DFT results

Zr3O (zirconium oxide) (R-3c), (11-20) plane strained biaxially by +3% by GGA-PBEsol → density of states within about 0.2 eV of the Fermi level 0.509 states/eV per atom, energy relative to the unstrained cell 17.56 meV/atom, mean in-plane stress, positive in tension 4.732 GPa
LaY2B6 (R-3m), +1% biaxial strain in the (0001) plane by mBEEF → density of states within about 0.2 eV of the Fermi level 0.419 states/eV per atom, energy relative to the unstrained cell 1.811 meV/atom, mean in-plane stress, positive in tension 2.334 GPa
Sn2PSe2 (R-3m), +1.6% uniaxial strain along [11-20], other dimensions held by rev-vdW-DF2 → density of states within about 0.2 eV of the Fermi level 0.264 states/eV per atom, energy relative to the unstrained cell 1.979 meV/atom, uniaxial stress, positive in tension 1.566 GPa
VMo3 (Fm-3m), at 2.5 GPa by HSE → density of states within about 0.2 eV of the Fermi level 0.398 states/eV per atom, mean Fermi velocity 7.970 10⁵ m/s